Computed values

At the DFT (r2SCAN) level, the (111) monoclinic YCu2O4 surface (space group C2/c) shows an adsorption energy of whole H2 in r2SCAN of -0.72 eV.

According to DFT (r2SCAN), the (001) tetragonal Sc5SiTe4 surface (space group I4/m) has an adsorption energy of whole H2 in r2SCAN of -0.21 eV.

At the DFT (r2SCAN) level, the (0001) rhombohedral BaTa2V2O11 surface (space group R-3m) shows an adsorption energy of whole H2 in r2SCAN of -0.11 eV.

At the DFT (r2SCAN) level, the (110) KSbO3-type La3Ir3O11 surface shows an adsorption energy of whole H2 in r2SCAN of -0.81 eV.

According to DFT (r2SCAN), the (010) orthorhombic Ti2ZnN surface (space group Cmcm) has an adsorption energy of whole H2 in r2SCAN of -0.22 eV.

At the DFT (r2SCAN) level, the (100) orthorhombic La5Tl2Bi2 surface (space group Cmce) shows an adsorption energy of whole H2 in r2SCAN of -0.15 eV.

At the DFT (r2SCAN) level, the (20-1) monoclinic Hf3NiGe3 surface (space group C2/m) shows an adsorption energy of whole H2 in r2SCAN of -0.54 eV.

At the DFT (r2SCAN) level, the (11-20) surface of Ba5V5O14 (space group P-3m1) shows an adsorption energy of whole H2 in r2SCAN of -0.26 eV.